Calculations on Nb at the Si position (Nb_Si) in Si2Ta (#180) with PBEsol on r²SCAN geometries (remark: not checked against measurements) yield a solution energy (against bulk Nb and bulk Si) of 2.22 eV.
With GGA-PBEsol, we obtain for the band of the skeletal bend at C bonded to As and three C (mixed with the rock of CH3 bonded to C; the lower in wavenumber of 2 such; 2 modes per cell) at the reacting site after the step AsH2C(CH3)3(g) → AsHC(CH3)3* + H* (at two bonded surface atoms (bare Al and bare As)) on bare AlAs(110) (1.4 nm² per periodic cell) (remark: not checked against measurements; the product may have lower forms) an infrared intensity (per cell, field normal to the surface) of 0.2 km/mol.
Calculations on the gas-phase abstraction Hf(N(CH3)2)3Cp + CH3 → Hf(CH3NCH2)(N(CH3)2)2Cp + CH4 with ωB97M-V//ωB97X-D3(BJ) (remark: this method missed its lab check on activation energies) yield an activation enthalpy at 298 K (from separated reactants, doublet path) of 30.1 kJ/mol.
With optB86b-vdW on r²SCAN geometries, we obtain for vacancy-mediated K diffusion in NV (#187) (V-site substitutional–vacancy pair, vacancy also on the V site) (remark: not checked against measurements; a structure wasn't relaxed in its final electronic state) a solute-vacancy binding energy (positive if they attract) of 1.10 eV.
With r²SCAN, we obtain for a complex of F at an interstitial site and Mg at the Si position (F_i–Mg_Si) in 4H-CSi (#186) (4H polytype, charge -1, C1 but nearly Cs symmetry, local vibrational mode: the 6th highest of 6 found about its light atoms, in a phonon gap) (remark: the structure changed as it relaxed; further local modes may be missing) a share of the mode's kinetic energy (on the defect's Mg) of 0.26, a share of the mode's kinetic energy (on a C 1.43 Å from the defect's F) of 0.22, a share of the mode's kinetic energy (on the defect's F) of 0.13, a share of the mode's kinetic energy (on a C 2.08 Å from the defect's Mg) of 0.07, a share of the mode's kinetic energy (on a Si 2.60 Å from the defect's Mg) of 0.03 and an angle of the motion from the c axis (for the defect's Mg) of 11 degrees.
Calculations on NW2 (#141) with r²SCAN (remark: not checked against measurements) yield a bulk ballistic conductance per area at 300 K (along [010]) of 0.879 ×10¹⁵ S/m².
Calculations on Ge segregant at the Ti-terminated Cu(111)/TiN(111) coincidence interface (solute coverage 1 atom per 0.66 nm², 4:3 coincidence cell, 30° rotation, TiN strained -2.4% and -2.4%) with GGA-PBEsol (remark: the same calculation in r2SCAN missed its lab check; an idealized interface, with no sites tried inside the TiN; the conductor would break within itself first) yield a Rice-Wang change in the work of separation per solute atom (negative if embrittling) (solute on the TiN fracture surface) of -0.18 eV.
Calculations on sulfur interstitial at a 71° mixed dislocation with Burgers vector b = 1/2⟨111⟩ in Ta (#229) (dislocation with b = 1/2⟨111⟩ lying along ⟨111⟩ in the (110) slip plane, defect–image distance 8.5 Å along the line) with RPBE on PBEsol geometries (remark: the same calculation in r2SCAN missed its lab check) yield a binding energy to the dislocation (positive if they attract) of 1.42 eV.
With r²SCAN + one-dimensional multiphonon theory with HSE06 coupling, we obtain for C on Si's site next to Ti on Si's site in β-Si3N4 (P63/m) (net spin 0 μB at charge 0 and 1 μB at charge -1, in a metastable form at charge -1) (remark: such values missed their lab check badly, and real capture can be far faster) a direct multiphonon capture cross-section at 300 K (electron capture at charge 0) of 8.3e-18 cm².
With ωB97M-V//ωB97X-D3(BJ), we obtain for the gas-phase dissociative ionization e⁻ + Cr(CO)4(N2) → Cr(CO)4 + N2⁺ + 2 e⁻ a thermochemical threshold energy at 0 K of 16.75 eV.
With r²SCAN+rVV10 on rev-vdW-DF2 geometries, we obtain for an ordered monolayer of the thiol C12H26S (R-SH → RS* + ½ H2, R = dodecyl) on bare Cu(110) surface (grafting density 3.72 molecules/nm², 1 per simulation cell) (remark: this kind of calculation missed its lab check; without the metal adatoms that real thiolates bind; such changes were mostly too negative; a thicker slab binds a little more weakly) a change in work function on coating of -0.76 eV.
Calculations on gaseous RuO2(OH)2 (name: dihydroxodioxoruthenium) with G0W0@ωB97X-D3(BJ)//ωB97X-D3(BJ) (remark: not checked against measurements) yield a binding energy of occupied level 1 (counted from the highest, with levels of like energy grouped) of 10.5 eV, a binding energy of occupied level 2 (counted from the highest, with levels of like energy grouped) of 11.9 eV, a binding energy of occupied level 3 (counted from the highest, with levels of like energy grouped) of 12.4 eV, a binding energy of occupied level 4 (counted from the highest, with levels of like energy grouped) of 12.8 eV, a binding energy of occupied level 5 (counted from the highest, with levels of like energy grouped) of 13.2 eV and a binding energy of occupied level 6 (counted from the highest, with levels of like energy grouped) of 13.9 eV.
Calculations on cleavage along a (10-10) plane doped with B at Ga sites in GaN (#186) (wurtzite, 1.51 B atoms/nm² (1 per 4 primitive surface cells), charge-neutral supercell, cleaved across an interlayer spacing of 1.84 Å, both faces terminated by Ga and N) with r²SCAN+rVV10 on r²SCAN geometries (remark: not checked against measurements) yield a change in the relaxed work of separation per B atom (its segregation energy from the crystal to the new surface, negative if it embrittles) of -1.78 eV, a relative change in the relaxed work of separation (from the pure crystal's) of -10.5 % and a relaxed work of separation (both faces together) of 3.69 J/m².
Calculations on the band of the antisymmetric Mo-O stretch of O bonded to Mo (one mode per cell) at the reacting site before the step O-H* + O-MoO2Cl* → (O)2MoO2* + HCl (earlier: MoO2Cl2 binds at O-H and loses Cl as HCl) on amorphous InGaZnO4 surface with 6.9 OH groups per nm² (1.2 nm² per periodic cell) with GGA-PBEsol (remark: one small patch, and a learned potential made the glass) yield a mean length of the stretching bonds of 1.715 Å.
Calculations on the reaction of Pt(CH3)(OH)(CO)2 with H2O to form Pt(OH)2(CO)2 and CH4 in the gas phase with ωB97X-D3(BJ) yield a Pt-O distance (new bond in the first product) of 1.94 Å, a Pt-O Mayer bond order (new bond in the first product) of 0.87, a Hirshfeld charge on the Pt in the first product of 0.40 e, a H-C distance (new bond in the second product) of 1.10 Å and a H-C Mayer bond order (new bond in the second product) of 1.00.
Calculations on a free-standing wire, 0.79 nm across and running along [110], of Al3Hf (#139) (D0₂₂ structure, 16 atoms per repeat, Al12Hf4) with r²SCAN (remark: magnetic here, unlike the bulk, perhaps spuriously; another spin state competes) yield a largest atomic magnetic moment of 0.08 μB, a lowest atomic magnetic moment (negative if opposed to the largest) of 0.00 μB and a net sum of the atomic magnetic moments (per 16-atom cell) of 0.20 μB.
With rev-vdW-DF2, we obtain for the band of the S-H stretch of weakly hydrogen-bonded SH2 bonded to Zn (the 4th highest in wavenumber of 4 such; one mode per cell) on zinc-blende ZnS(110) with 1 ML of H2S (one per surface Zn), one-third dissociated into SH and H (1.2 nm² per periodic cell) a harmonic wavenumber of 2220 cm-1.
With rev-vdW-DF2, we obtain for the reaction MoO2I2* → MoOI2* + O* on Mo(110) precovered with 10.7 NH per nm² (1.12 nm² cell) (remark: this method missed its lab check on clean surfaces' barriers; the layer rearranges into a higher form than its reference, and a lower one may exist; the saddle has no imaginary mode on a rigid slab) an activation barrier from the adsorbed reactant of 0.34 eV.
Calculations on an O atom (bonded to 3 Ga; 3.04 Å from the defect) at interstitial H (charge -1; as H on metal; nearest metals Zn at 1.6 Å, Ga at 1.7 Å, Ga at 3.0 Å, Ga at 3.1 Å and Ga at 3.6 Å) in amorphous Ga-Zn-O with Ga:Zn = 5:1 with LAK on r²SCAN geometries (remark: such values missed their lab check; a learned potential made the glass; usually not the lowest form at this charge) yield a quadrupole coupling C_Q of ¹⁷O of 5.89 MHz.
Calculations on H2O adsorbed on Ru(0001) precovered with 0.6 cymene per nm² (1.59 nm² cell, cymene: p-cymene) with rev-vdW-DF2 yield a net Bader charge on the adsorbate of 0.00 e, a work function change on adsorption of -0.18 eV and a highest harmonic wavenumber of the adsorbate of 3564 cm-1.
With r²SCAN, we obtain for decohesion at a (111) layer of interstitial oxygen atoms in CoSi2 (#225) (fluorite-type, 2.05 O/nm² (1 per 4 in-plane primitive cells), charge-neutral cell, cleaved between planes 1.53 Å apart, Si-terminated on both sides, O in the bulk before cleavage) a Bader charge of O of -1.65 e, a shortest O-Si distance of 1.656 Å and an expansion normal to the sheet of 0.08 Å.
With r²SCAN, we obtain for H_i in the interfacial region of SiO2 on Si(110) (on the a-SiO2 side, 3.0 Å from interface 2, bonds: 1 O at charge +1, 1 Si at charge -1) (remark: one site in one model; one charge is only metastable; its rebonding leaves an atom further out short of a bond; the H stays a proton, with its electrons on the stack's own atoms; its depth differs with its charge; the same calculation in HSE06 missed its lab check) a transition level above valence band of Si (0/-1) of 0.84 eV.
Calculations on GaAlAs2:Be (P-4m2, [Be] = 6.8×10²⁰ cm⁻³, 6.25% of Al sites) (ordered alloy, neutral dopants in a periodic supercell, undoped r2SCAN lattice parameters, without SOC) with TASK on r²SCAN geometries (remark: not checked against measurements) yield a Fermi level below the valence band edge (undoped host with as many holes in jellium) of 0.192 eV.
Calculations on the reaction Ni(CH2CHCH2)2* → Ni(CH2CHCH2)* + CH2CHCH2* on Al/Ni-terminated NiAl(110) precovered with 6.4 CH3 per nm² (0.94 nm² cell) with RPBE//rev-vdW-DF2 (remark: the barrier may be far too high, as the path may not begin at the reactant's lowest pose; the layer rearranges into a higher form than its reference, and a lower one may exist; the reactant is unbound in this method, so this means little) yield an activation barrier from the adsorbed reactant of 2.38 eV.